With r2SCAN with HSE06 band edges, we obtain for Au2Ga/SiGe(110) (remark: this method failed its lab check) an electron barrier of 0.89 eV and a hole barrier of 0.14 eV. Calculations on the interface between Ta0.9Be0.1O2.35 and GaN with r2SCAN with hybrid band edges (remark: a learned potential made the glass; this method failed a lab check: barrier for electrons) yield an electron barrier of 1.261 eV. With dielectric-dependent PBE0, we obtain for the interface between Al0.9Si0.1N1.03 and GaN (remark: a learned potential made the glass) a theoretical insulator gap of 3.736 eV. Calculations on cubic CuBr(110)/cubic CaF2(110) with r2SCAN+rVV10 with HSE06 band edges yield a valence offset (film less substrate) of 4.60 eV and a conduction offset (film less substrate) of -2.71 eV.